1. amorphous 10:1:1 indium-gallium-zinc oxide, O atom (bonded to 3 In and 1 Zn at 2.09 to 2.33 Å), undefected host, quenched structure no. 5: HSE06 on r2SCAN geometries (remark: such values missed their lab check; a learned potential made the glass) quadrupole coupling C_Q of ¹⁷O -4.72 MHz
2. gaseous B(SiH3), name: (silyl)boron: binary-encounter-Bethe (BEB) theory on G0W0 levels//ωB97X-D3(BJ) (remark: not checked against measurements; a structure keeps a stray imaginary mode) electron-impact ionization rate coefficient (Maxwellian electrons, kT = 2 eV) 4.3e-16 m³/s, electron-impact ionization rate coefficient (Maxwellian electrons, kT = 3 eV) 2.7e-15 m³/s, electron-impact ionization rate coefficient (Maxwellian electrons, kT = 5 eV) 1.4e-14 m³/s, electron-impact ionization rate coefficient (Maxwellian electrons, kT = 10 eV) 6.3e-14 m³/s
3. H-transfer step from adsorbed CH3CH2CH2 to the Rh(100) surface, CH3CH2CH2* → CH3CH2CH* + H*: rev-vdW-DF2 C-H distance in the transition state (breaking bond) 1.60 Å, magnitude of the transition state's imaginary frequency (rigid slab) 759 cm-1, net Bader charge on the adsorbate in the transition state -0.13 e, zero-point correction to the forward barrier -0.10 eV
4. zinc-blende SZn (F-43m, #216), H_{i}-Na_{Zn}, charge 0, atom: S with 1 H at 1.35 Å and 3 Zn at 2.40 Å, 1.4 Å from the defect: r2SCAN ΔSCF (remark: such values missed their lab check, which had only other elements) core-level S 2p binding-energy shift (relative to the perfect crystal) 1.26 eV, initial-state part of the S 2p shift (relative to the perfect crystal) 0.93 eV, final-state (screening) part of the S 2p shift (relative to the perfect crystal) 0.33 eV
5. Ni (Fm-3m, #225), freestanding 1.1-nm-thick (110)-oriented thin film, thickness of 9 atomic planes: r2SCAN on rescaled PBEsol geometries (remark: not checked against measurements) excess energy over the bulk crystal (0 K) 0.297 eV/atom, excess energy per nominal surface area (0 K) 2.50 J/m²
6. amorphous HfO2 with 6.7 F atoms/nm², O atom (in CHO2; bonded to C, and to Hf of the surface; one of 2 alike) of reacted HCOOH (split into CHO2 (on Hf) and H (on O)), surface concentration Γ = 0.84 nm⁻²: PBEsol ΔSCF on r2SCAN+rVV10 geometries (remark: its lab check passed, but had no case like this; one small patch, and a learned potential made the glass; the surface is metastable, as it has a lower form; other products may be lower) core-level O 1s binding energy (from the vacuum level of the adsorbate-free surface, calibrated to one measured line) 537.50 eV, core-level O 1s binding-energy shift (relative to the substrate's own line) 1.72 eV
7. cubic diamond (C), S_{C} center, charge +1, spin 1/2, about C3v symmetry, nucleus: C with 4 C at 1.54 to 1.56 Å, 2.94 Å from the atom with the most spin, mean of 3 alike: r2SCAN on HSE06 geometries (remark: in a test radical the isotropic part was over 25% off the all-electron value) isotropic ¹³C hyperfine coupling a 29.8 MHz, axial ¹³C hyperfine coupling b (A∥ = a + 2b) 0.94 MHz
8. clean AlN (11-20), reaction Sc (adatom) + Al (top layer) → Sc (top layer) + Al (adatom) (an adatom's exchange into the top layer), lateral cell area of 1.07 nm²: RPBE//r2SCAN+rVV10 (remark: not checked against measurements) reaction energy -1.38 eV
9. alpha-MoTe2, Ag_{i} center: DD-RSH-CAM (remark: a lower state may be missing; a less sure level; may be too deep; less sure for a partly filled d or f shell; this method missed its lab check) transition level above valence band (+1/0) 0.99 eV, transition level below conduction band (+1/0) 0.15 eV
10. Hf(NMe2)4 adsorbed on GaN(10-10), with one OH on each top Ga and one H on each top N, coverage 1.01 per nm², reacted: split into HfC6H18N3 (on O) and C2H7N (with H from the surface, unbound), 1 Hf-N bond opened: RPBE-D3//r2SCAN+rVV10 (remark: not checked against measurements; other products may be lower) reactive adsorption energy from the gas (negative if exothermic) -2.00 eV
11. zinc-blende GaAs (F-43m), Mg on Ga's site next to O on As's site, charge -2, Cs symmetry: r²SCAN mean distance from O to 2 Ga neighbours (for the defect's O, 64-site cell, one k-point) 1.919 Å, bond length Mg-O (at the defect, 64-site cell, one k-point) 2.003 Å, net spin moment 0 μB
12. SiH(NMe2)3 adsorbed on bare Ta(110), coverage 0.81 per nm², intact: r2SCAN+rVV10 (remark: partly dissociated, with a bond stretched by over 18%; at best metastable, as a reacted form is lower in r2SCAN+rVV10) deformation energy of the surface 0.42 eV, deformation energy of the adsorbate 4.50 eV, interaction energy of the deformed adsorbate and surface -7.07 eV, nonlocal dispersion term of the adsorption energy -0.96 eV
13. bare rutile-phase TiO2(110) slab, reaction Ti* + 2 B(CH3)3(g) → [2 B in Ti's place, with 2 CH3 adsorbed]* + Ti(CH3)4(g) at a top Ti atom (originally bonded to 5 O), A = 1.15 nm² per surface cell: rev-vdW-DF2//r2SCAN+rVV10 (remark: not checked against measurements; a state may be metastable; sensitive to the slab's thickness) reaction energy of the conversion 2.68 eV
14. AlCl3 on the mixed aluminum/ruthenium-terminated RuAl (110) surface: rev-vdW-DF2 (remark: this method missed its lab check) adsorption energy (negative if bound) -2.30 eV, formation energy (against Al(s), HCl(g) and H2(g)) -5.30 eV
15. rutile O2Sn, v_{Sn} center, μ_tot(q = -1) = 1 μB, μ_tot(q = -2) = 2 μB, q = -1 in a metastable atomic configuration: r²SCAN (remark: may be a broken-symmetry spin state; one charge is never the lowest (negative U); such energies were too low in their lab check) vertical emission energy if radiative (electron capture at charge -1) 0.44 eV, vertical photoionization energy (electron release from charge -2) 1.36 eV, vertical emission energy if radiative (hole capture at charge -2) 0.42 eV, vertical photoionization energy (hole release from charge -1) 1.34 eV
16. SiO2(101) surface (α-cristobalite) bearing 4.9 OH/nm² as single silanols, reaction O-Zr(NMe2)3* + O3 → O-Zr(NMe2)2(NMeCH2-OOOH)* (oxidant's insertion; following O-H* + Zr(NMe2)4 → O-Zr(NMe2)3* + HNMe2; the grafted Zr is bonded to one O and one OH of the surface), lateral cell area of 1.63 nm²: RPBE//r2SCAN+rVV10 (remark: not checked against measurements; the starting surface has a lower form) reaction energy (from the separated reactants to the product, at the best site found) -1.81 eV
17. an O dangling bond (backed by one Si) with added F near the interface of SiO2 on Si(001) (model 3), 5.4 Å into the amorphous SiO2 from interface 1: HISS (remark: one site in one model; one charge is only metastable; a lower structure may be missing; the passivant doesn't stay bonded at the defect; the defect moves or rebonds away from this site; the same calculation in HSE06 missed its lab check) transition level above valence band of Si (0/-1) -0.41 eV, transition level above valence band of Si (-1/-2) 1.80 eV
18. layered hexagonal (held flat) ZnO with Li on 25% of the cation sites and In on 25% of the cation sites, stress-free, one quasi-random Zn24Li12In12O48 cell: HSE06 on r2SCAN+rVV10 geometries (remark: this method missed its lab check) theoretical band gap (counting any defect levels) 1.8 eV
19. Sr-doped antipolar orthorhombic Pbca Hf0.5Zr0.5O2 with 3.12% Sr on the cation sites and 1.56% charge-compensating O vacancies on the O sites, epitaxially strained to the (001) plane of the polar phase at +1% biaxial strain, in its own lowest-energy orientation, single Zr16Hf15SrO63 SQS: HSE06 on r2SCAN+rVV10 geometries (remark: not checked against measurements) energy relative to the polar Pca21 film -13.6 meV per formula unit
20. one Sc interstitial in FSG (SiOF) with 7% F, EF halfway between the valence and conduction band edges: DD-PBE0 on r2SCAN geometries (remark: not checked against measurements; the glass is a bond-switching model) most stable charge state 2 e
21. (V_O + N) complex near the interface of an amorphous Al2O3 layer on ZnO(11-20), 0.5 angstroms inside the Al2O3 (amorphous) from interface 1: HSE06 (remark: one site in one model; this method missed its lab check) transition level above valence band of ZnO (0/-1) 2.04 eV
22. Ir(100)-adsorbed Ir(CH3C(O)CHC(CH2)O)(C2H4)2: optB88-vdW//rev-vdW-DF2 (remark: the same calculation in rev-vdW-DF2 missed its lab check; a bond is so stretched that an adsorbate may be little more than its pieces) formation energy (against Ir(s), CH4(g), H2O(g) and H2(g)) 6.57 eV
23. zincite (OZn), v_{Zn}-Li_{Zn}, charge -1, spin 1, about C1 symmetry, nucleus: Zn with 4 O at 1.90 to 2.02 Å, 3.92 Å from the atom with the most spin: PBEsol on HSE06 geometries quadrupole coupling eQVzz/h of ⁶⁷Zn 16.4 MHz, net spin on the atom (in its Voronoi cell) 0.015 electrons
24. clean Ge(100)-p(2×2) with buckled dimers, surface Ge atom (bonded to 3 Ge, and to N of the adsorbate; 0.4 Å below the adsorbate-free surface's top heavy atom) beside the adsorbed product of the step Ta(NMe2)5 → Ta(NMe2)4* + NMe2*, surface concentration Γ = 0.78 nm⁻²: PBEsol ΔSCF on r2SCAN+rVV10 geometries (remark: its lab check passed, but had no case like this; a 3p hole stands in for the 3d one; the product may have lower forms) core-level Ge 3d5/2 binding energy (from the vacuum level of the adsorbate-free surface, calibrated to one measured line) 33.99 eV, core-level Ge 3d5/2 binding-energy shift (relative to the substrate's own line) 0.17 eV